First-principles data

* stannite-type copper zinc germanium selenide, substitutional Mn impurity at the Zn site, 1 of 4 replaced: HISS theoretical widest gap near the Fermi level 1.429 eV, theoretical gap between filled and empty levels 1.429 eV, net spin moment of the cell 5 μB, largest spin moment on one atom 4.575 μB [experiment: undoped Cu2ZnGeSe4 (phase not stated): band gap 1.63 eV (direct)]